LaTiNO2 in I212121, substitutional Y impurity at the La site (YLa), 1 in every 6 substituted | PET-OMat-S (machine-learned potential) | substitution energy E_sub 0.20 eV
gallium monoselenide (GaSe) in C2/m, sheet, layer count 3 | r2SCAN+D3(BJ) | electron effective mass m* 0.36 m_e
RuIr in R-3m, (11-20) slab, 5.4-Å-thick slab | DFT-PBEsol | E_surf 3.40 J/m2
HfTiC2 in R-3m, neutral interstitial O (O_i), 28-site supercell, all Δμ = 0 relative to the elemental phases | DFT-PBEsol | formation energy 1.08 eV